clean W(110), reaction Ru(tmm)(CO)3 → Ru(tmm)(CO)2* + CO* (Ru(tmm)(CO)3 = tricarbonyl(trimethylenemethane)ruthenium) at a full inhibitor layer of acetic acid (bound by AcOH → C2H3O2* + ½ H2; 7.4 per nm²), less one molecule per cell,, 1.48 nm² cell, gas at 10 Pa / transition-state theory on rev-vdW-DF2//r2SCAN+rVV10 (remark: not checked against measurements; a lower path may exist; an unconfirmed saddle; the inhibitors move aside, over an unknown barrier; with estimated vibrations) / Arrhenius activation energy Ea with the adsorbed state as initial state, T = 250 °C: 2.19 eV / log k (base 10, k in s⁻¹) for the surface reaction from the adsorbed state at 250 °C: -10.7 / log10 of the reverse rate constant in s⁻¹ at 250 °C: -8.2 / base-10 logarithm of the reactive sticking coefficient, 250 °C: -26.9
amorphous SiO2 with 4.1 OH per nm², HfI4 adsorbed on a full inhibitor layer of bis(dimethylamino)dimethylsilane (bound by SiMe2(NMe2)2 + H* → SiC4H12N* + C2H7N; 2.1 per nm²), 1.45 nm² cell, gas at 10 Pa / transition-state theory on rev-vdW-DF2//r2SCAN+rVV10 (remark: not checked against measurements; one patch of a glass that a learned potential made; the slab has a lower form; with estimated vibrations) / common logarithm of the fraction of sites occupied by the intact molecule at equilibrium at 250 °C, disregarding reactions: -11.9
R3m InGaZnO4 with 25% of the Ga atoms replaced by Tl (3.1×10²¹ cm⁻³), crystal with Ga and Zn in separate layers, periodic array of neutral dopants, at the undoped r2SCAN lattice, no spin-orbit coupling / r2SCAN (remark: the same calculation in HSE06 missed its lab check) / computed energy gap change due to doping, between the band edges of host character: -0.356 eV
a-TiO2 (4.1 OH/nm²), reaction Ru(tmm)(CO)3 → Ru(tmm)(CO)2* + CO (Ru(tmm)(CO)3 = tricarbonyl(trimethylenemethane)ruthenium) at a full inhibitor layer of 3-hexyne (bound by hexyne + H* → C6H11*; 2.7 per nm²), 1.46 nm² cell, gas at 10 Pa / transition-state theory on rev-vdW-DF2//r2SCAN+rVV10 (remark: not checked against measurements; one patch of a glass that a learned potential made; with estimated vibrations) / EA (Arrhenius) for volatile product desorption at 250 °C: 0.20 eV / decadic logarithm of the rate constant for release of the gaseous product from the surface in s⁻¹ at 250 °C: 12.4
hydrogen-passivated silicon (001) 2×1 surface having SB steps with rebonded edge atoms, reaction SnH4(g) + H* → SnH3* + H2(g) (exchange with a surface group; the two bonds swap partners) at a surface Si atom that is rebonded to a step, 4.73 nm² cell / transition-state theory on HSE06-D3(BJ)//r2SCAN+rVV10 (remark: not checked against measurements; a lower path may exist) / log10 of the rate coefficient in s⁻¹ for crossing the barrier out of the adsorbed state at 800 °C: 2.1 / log10 of the rate coefficient in s⁻¹ for crossing the barrier out of the adsorbed state at 1000 °C: 3.8
a-Al2O3 (7.2 OH/nm²), reaction O-H* + SiMe3Cl → O-SiMe3* + HCl (SiMe3Cl = chlorotrimethylsilane), 1.11 nm² cell, gas at 10 Pa / transition-state theory on ωB97M-V//r2SCAN+rVV10 (remark: r2SCAN+rVV10 missed its lab check on sticking probabilities; a lower path may exist; one patch of a glass that a learned potential made; other bonds change too; the slab has a lower form) / log10 of the net turnover frequency in s⁻¹ at 150 °C, neglecting competing reactions: 0.1 / log10 of the net turnover frequency in s⁻¹ at 250 °C, neglecting competing reactions: -0.2 / log10 of the net turnover frequency in s⁻¹ at 350 °C, neglecting competing reactions: -0.4 / log10 of the net turnover frequency in s⁻¹ at 450 °C, neglecting competing reactions: -0.5
an isolated pair of neutral Rh and I atoms, lowest electronic state found, relative to the separate atoms / scalar-relativistic CCSD(T) (remark: not checked against measurements) / interatomic potential energy U(r) at r = 1.6 Å: 16.71 eV / interatomic potential energy U(r) at r = 1.8 Å: 4.796 eV / interatomic potential energy U(r) at r = 2 Å: -0.150 eV / interatomic potential energy U(r) at r = 2.2 Å: -2.016 eV
K interstitial in a-Ga2O3, charge +1, mean over cells / r2SCAN (remark: a learned potential made the glass) / K Bader charge, transition-state configuration of migration: 0.81 e / net spin moment at the transition state of migration: 0 μB / shortest interatomic distance to K at the migration transition state: 2.41 angstrom / glass strain energy at the top of the migration barrier: 2.90 eV
Ge-Si cleavage by aqueous HO2⁻ (O-O bond preserved) in a GeH2(SiH3)-SiH3 cluster representing SiGe, 3 further explicit waters, etchant at 1 mol/L, direct path with no adduct / LC-ωPBE-D3(BJ)/SMD//B3LYP-D4 (remark: this method missed its lab check; no saddle was found, so a constrained structure stands in for it) / Gibbs free energy of the first transition state (Ge-O bond formation and Ge-Si bond cleavage) relative to the separated reactants at 25 °C: 135.6 kJ/mol
the gas-phase addition MoO2Br2 + HCl → MoO(OH)Br2Cl / CCSD(T)//ωB97X-D3(BJ) (remark: not checked against measurements) / heat of reaction ΔH at 298 K: 24.9 kJ/mol
single gas-phase pair of neutral Al and Cu atoms, lowest electronic state found, relative to the separate atoms / scalar-relativistic ωB97M-V (remark: not checked against measurements) / interatomic potential energy U(r) at r = 1.8 Å: -0.399 eV / interatomic potential energy U(r) at r = 2 Å: -1.711 eV
clean Ir(111), N atom (in C6H18N3Sn; bonded to 2 C and Sn) of reacted Sn(NMe2)4 (split into C6H18N3Sn (on Ir) and C2H6N (on Ir)), coverage 0.98 per nm² / RPBE ΔSCF on r2SCAN+rVV10 geometries (remark: its lab check passed, but had no case like this; other products may be lower; the hole is probably overscreened in this small cell; a charge-transfer final state, so the main line may lie higher) / nitrogen 1s electron binding energy below the Fermi level after calibration against a single experimental peak: 398.05 eV
bare Ru(0001), pentakis(dimethylamido)tantalum adsorbed on a full inhibitor layer of acetic acid (bound by AcOH → C2H3O2* + ½ H2; 7.6 per nm²), 1.57 nm² cell / rev-vdW-DF2//r2SCAN+rVV10 (remark: not checked against measurements) / molecular adsorption energy, E(surface + molecule) − E(surface) − E(molecule): -0.54 eV
interstitial H near the interface of monoclinic HfO2(001) on amorphous SiO2, 0.5 Å into the amorphous SiO2 from interface 2, bonded to 1 O at charge +1, bonded to 2 Hf at charge -1 / r2SCAN (remark: one site in one model; a metastable level in HSE06; the H stays a proton, with its electrons on the stack's own atoms; the same calculation in HSE06 missed its lab check) / ε(+1/0) − E_VBM (monoclinic HfO2): 4.20 eV / ε(0/-1) − E_VBM (monoclinic HfO2): 2.50 eV
Ba-doped 180° (010) domain wall (Ba on the Hf site) in the polar orthorhombic Pca2_1 phase of Hf0.5Zr0.5O2, with the tetragonal pattern reversed and the polar layers in register, which is locally Pbca, cations ordered in planes that alternate along c, charge -2, defect at (0, 0, 0) of the non-polar parent's cell, one defect per 53 Å² of wall, wall moving with oxygen crossing the cation plane / HSE06 on r2SCAN+rVV10 geometries (remark: not checked against measurements) / clean-wall barrier for an equal wall area: 0.849 eV
m-hafnium dioxide, F–H defect pair (F_O–H_i), on the O site with 3 Hf neighbours at a mean 2.08 Å, net spin 0 μB at charge 0 and 1 μB at charge -1 / DD-r2SCAN (remark: one charge is never the lowest (negative U); such values missed their lab check) / E_rel (q = 0, from the q = -1 geometry): 1.12 eV / electron–phonon coupling strength (Huang–Rhys factor) in charge state 0, from the geometry of charge state -1: 29 / effective phonon energy at charge 0, 0/-1 configuration coordinate: 33 meV / effective phonon energy at charge -1, 0/-1 configuration coordinate: 30 meV
clean (100)-oriented TiC surface, reaction SiMe3(NMe2) → C5H14NSi* + H* (by C-H scission; SiMe3(NMe2) = (dimethylamino)trimethylsilane), 1.21 nm² cell / r2SCAN+rVV10 / C–H separation at the saddle point for the bond that breaks: 1.57 angstrom / lower bound on the imaginary frequency of the transition state: 912 cm^-1
ZnO bulk [P63mc], etch reaction ZnO(s) + 2 H(Me2amd)(g) → Zn(Me2amd)2(g) + H2O(g) (Me2amd = N,N'-dimethylacetamidinate) / RPBE//r2SCAN+rVV10 (remark: only r2SCAN+rVV10 has a lab check's verdict) / overall reaction energy per removed atom: 0.70 eV
gaseous OsH2, name: osmium dihydride / binary-encounter-Bethe (BEB) theory on Hartree-Fock orbitals with an ωB97M-V threshold (remark: not checked against measurements; Hartree-Fock's electronic state may differ from DFT's) / maximum total ionisation cross section by electron impact: 7.59 Å² / electron energy at the ionization cross section maximum: 65 eV
bare NiAl(110), surface Ni atom (bonded to 6 Al and 4 Ni, and to I of the adsorbate; 0.1 Å below the adsorbate-free surface's top heavy atom; one of 2 alike) beside intact adsorbed TiI4, coverage 1.08 per nm² / PBEsol ΔSCF on r2SCAN+rVV10 geometries (remark: its lab check passed, but had no case like this; at best metastable, as a reacted form is lower) / nickel 2p3/2 electron binding energy below the Fermi level after calibration against a single experimental peak: 852.53 eV / binding energy offset of the nickel 2p3/2 photoemission peak from the substrate's own peak: -0.34 eV
β-Ga2O3 [C2/m], interstitial Au / r2SCAN with HSE06 band edges (remark: a lower state may be missing; spin-orbit coupling matters here, and is left out; less sure for a partly filled d or f shell; an unsure finite-size correction; the host's gap may be too narrow) / charge-state transition level (+3/+1) referenced to the VBM: 1.18 eV / charge-state transition level (+3/+1) under the CBM: 3.02 eV
β-Si3N4(0001) with 6.0 NH2 and 6.0 NH per nm², etch step (*N)2(*NH)SiF + H2S(g) → (*N)2SiF(SH)···*NH2 (H2S adding across the Si-N back bond (to *NH)), 1.50 nm² cell / transition-state theory on r2SCAN+rVV10 (remark: this method missed its lab check on barriers) / log10 of the forward rate per vacant site (s⁻¹) from the gas at a reactant partial pressure of 1 Torr and 25 °C: -17.9 / log10 of the forward rate per vacant site (s⁻¹) from the gas at a reactant partial pressure of 1 Torr and 250 °C: -9.6 / log10 of the forward rate per vacant site (s⁻¹) from the gas at a reactant partial pressure of 1 Torr and 600 °C: -5.1 / common logarithm of the rate coefficient in s⁻¹ for crossing the barrier from the adsorbed state at 25 °C: -12.8 / common logarithm of the rate coefficient in s⁻¹ for crossing the barrier from the adsorbed state at 250 °C: -2.7 / common logarithm of the rate coefficient in s⁻¹ for crossing the barrier from the adsorbed state at 600 °C: 2.6
gaseous ZrHF, name: fluorohydridozirconium / ωB97M-V//ωB97X-D3(BJ) / lowest-energy spin multiplicity: 3
gas-phase dissociation TaEtCl3 → TaEtCl2 + Cl / PBE0-D3(BJ)//ωB97X-D3(BJ) (remark: not checked against measurements; a ground state's spin is unsure) / bond dissociation energy at 0 K: 4.66 eV
Si_Ir at the Σ5 (310)[001] STGB of CsCl-type IrAl, substituting on the most open Ir site, one solute atom per 0.85 nm² / r2SCAN (remark: not checked against measurements; the solute relaxes over 1 Å off that site) / E_seg relative to a substitutional site in bulk IrAl (negative if bound): -2.59 eV
a-InGaZnO4 at a low density of 5.24 g/cm³, O atom (neighbours Ga at 1.92 Å (which has 4 O), In at 2.16 Å (4 O), In at 2.37 Å (6 O), Zn at 2.37 Å (4 O); 2.19 Å from the defect) at an O vacancy (charge +2; the missing O was bonded to 1 In and 2 Ga; nearest metals Ga at 1.9 Å, Ga at 2.0 Å, In at 2.6 Å, In at 3.0 Å and Zn at 3.5 Å) / r2SCAN (remark: such values missed their lab check; a learned potential made the glass) / ¹⁷O NMR quadrupolar coupling parameter C_Q: -3.92 MHz / η (EFG): 0.47
Sr2TiO4:La,Al (RP structure, 1 La_Sr and 1 Al_Ti per 4 f.u.), lowest arrangement found, stress-free, space group Pmm2, the ideal Ruddlesden-Popper cell's axes a ≤ b / LDA (remark: the same calculation in PBEsol on the r2SCAN+rVV10 structure missed its lab check) / a-axis high-frequency permittivity ε∞: 4.90 / high-frequency dielectric constant along b: 4.90 / optical permittivity ε∞ along c: 4.72
adsorbate cyclo[CH2CH2CH2CH2CH] on a TiN(100) slab with N and Ti both in the terminating layer / RPBE//rev-vdW-DF2 (remark: the same calculation in rev-vdW-DF2 missed its lab check) / E_form using CH4 gas and H2 gas as references: 5.37 eV
bare AlN(10-10), N atom (bonded to H and 2 C, and to Al of the surface; donating an H bond to N) of intact adsorbed HNMe2, coverage 1.08 per nm² / r2SCAN on r2SCAN+rVV10 geometries / Bader atomic charge q(N) in the electronic ground state: -1.38 e / Q_Bader of N (final state, incl. core-hole charge): -1.29 e / Bader electron gain ΔN of the adsorbate in response to core ionization (overestimates the transferred charge): 0.20
4H-carborundum, Si interstitial (Si_i), 4H polytype, charge -2, C1 symmetry, local vibrational mode: the 3rd highest of 4 found about its light atoms, in a phonon gap / r2SCAN (remark: its lab check passed, but had no case like this; further local modes may be missing) / isotopic shift Δν in the harmonic approximation (³⁰Si relative to ²⁸Si at the Si atom of the defect): -2.7 cm^-1 / change in harmonic vibrational frequency when carbon-13 replaces one carbon-12 atom 1.82 Å from the defect's silicon: -9.7 cm^-1
rutile TiO2 with 1 Zr for Ti in 8 formula units, (001) film at 0% biaxial strain, space group C2/m / r2SCAN+rVV10 (remark: not checked against measurements) / fractional contribution of oxygen to the valence band edge: 0.98 / fractional contribution of titanium to the conduction band edge: 0.95
(Sc_Al, V_N) defect pair at the 180° domain wall parallel to (10-10) in hexagonal wurtzite AlN, the zigzag inversion boundary IDB*, charge +1, defect at (0.333, 0.667, 0) and (0.333, 0.667, -0.5) of the non-polar parent's cell, one defect per 93 Å² of wall, wall moving held flat / r2SCAN+rVV10 (remark: not checked against measurements; uncorrected for its images' field, which can attract the wall) / domain-wall step barrier through the defect, easier direction: 3.065 eV / migration barrier for the domain-wall step through the defect, harder direction: 3.372 eV / Ea for domain-wall motion past the defect (overall, easy direction): 3.379 eV / overall activation energy for the domain wall to cross the defect, harder direction: 3.604 eV